First-principles data

Ca2Zn2As3 in C2/m, #12
functional: r²SCAN + spin-orbit coupling
hole-band spin splitting: 0.00 meV
valence-band spin-splitting constant: 0.00 eV Å
energy separation of the spin-split conduction bands: 0.00 meV
conduction band spin splitting parameter αc: 0.00 eV Å

Sr4Nb2O9 in P63/m
functional: r²SCAN + spin-orbit coupling
hole-band spin splitting: 0.00 meV
valence-band spin-splitting constant: 0.00 eV Å
energy separation of the spin-split conduction bands: 0.00 meV
conduction band spin splitting parameter αc: 0.00 eV Å

SrLaGaO4 in I4mm, #107
functional: r²SCAN + spin-orbit coupling
hole-band spin splitting: 49 meV
energy separation of the spin-split conduction bands: 0.00 meV

Ag2Zr3OF12 in R-3m, #166
functional: r²SCAN + spin-orbit coupling
hole-band spin splitting: 0.00 meV
valence-band spin-splitting constant: 0.00 eV Å
energy separation of the spin-split conduction bands: 0.00 meV
conduction band spin splitting parameter αc: 0.00 eV Å

C3H7Br2NO2Pb in P2_1/c, #14
functional: r²SCAN + spin-orbit coupling
hole-band spin splitting: 0.00 meV
valence-band spin-splitting constant: 0.00 eV Å
energy separation of the spin-split conduction bands: 0.00 meV
conduction band spin splitting parameter αc: 0.00 eV Å

SrGeO3 in R-3, #148
functional: r²SCAN + spin-orbit coupling
hole-band spin splitting: 0.00 meV
valence-band spin-splitting constant: 0.00 eV Å
energy separation of the spin-split conduction bands: 0.00 meV
conduction band spin splitting parameter αc: 0.00 eV Å

Pb2In3PaTe6 in C2/m, #12
functional: r²SCAN + spin-orbit coupling
hole-band spin splitting: 0.00 meV
valence-band spin-splitting constant: 0.00 eV Å
energy separation of the spin-split conduction bands: 0.00 meV
conduction band spin splitting parameter αc: 0.00 eV Å

K2BaS12O12 in P2/c, #13
functional: r²SCAN + spin-orbit coupling
hole-band spin splitting: 0.00 meV
valence-band spin-splitting constant: 0.00 eV Å
energy separation of the spin-split conduction bands: 0.00 meV
conduction band spin splitting parameter αc: 0.00 eV Å

BaCu2HfSe4 in I222, #23
functional: r²SCAN + spin-orbit coupling
hole-band spin splitting: 0.00 meV
energy separation of the spin-split conduction bands: 84 meV

ThS2 in Fm-3m, #225
functional: r²SCAN + spin-orbit coupling
hole-band spin splitting: 0.00 meV
valence-band spin-splitting constant: 0.00 eV Å
energy separation of the spin-split conduction bands: 0.00 meV
conduction band spin splitting parameter αc: 0.00 eV Å

C2H3AgN4 in C2/c, #15
functional: r²SCAN + spin-orbit coupling
hole-band spin splitting: 0.00 meV
valence-band spin-splitting constant: 0.00 eV Å
energy separation of the spin-split conduction bands: 0.00 meV
conduction band spin splitting parameter αc: 0.00 eV Å

SrYIO6 in P-31c, #163
functional: r²SCAN + spin-orbit coupling
hole-band spin splitting: 0.00 meV
valence-band spin-splitting constant: 0.00 eV Å
energy separation of the spin-split conduction bands: 0.00 meV
conduction band spin splitting parameter αc: 0.00 eV Å

CsBa2ReO6 in R-3, #148
functional: r²SCAN + spin-orbit coupling
hole-band spin splitting: 0.00 meV
valence-band spin-splitting constant: 0.00 eV Å
energy separation of the spin-split conduction bands: 0.00 meV
conduction band spin splitting parameter αc: 0.00 eV Å

Rb2IrAgH6 in P-3m1, #164
functional: r²SCAN + spin-orbit coupling
hole-band spin splitting: 0.00 meV
valence-band spin-splitting constant: 0.00 eV Å
energy separation of the spin-split conduction bands: 0.00 meV
conduction band spin splitting parameter αc: 0.00 eV Å

ordered Ba0.75Sr0.25Cl2 in I4/mmm, #139
functional: r²SCAN + spin-orbit coupling
hole-band spin splitting: 0.00 meV
valence-band spin-splitting constant: 0.00 eV Å
energy separation of the spin-split conduction bands: 0.00 meV
conduction band spin splitting parameter αc: 0.00 eV Å

TlSrBr3 in P2_1/m, #11
functional: r²SCAN + spin-orbit coupling
hole-band spin splitting: 0.00 meV
valence-band spin-splitting constant: 0.00 eV Å
energy separation of the spin-split conduction bands: 0.00 meV
conduction band spin splitting parameter αc: 0.00 eV Å